Compound	Space group	Functional	Calculated direct band gap [eV]
orthorhombic CuLaSe2	Pmma	HSE06	1.281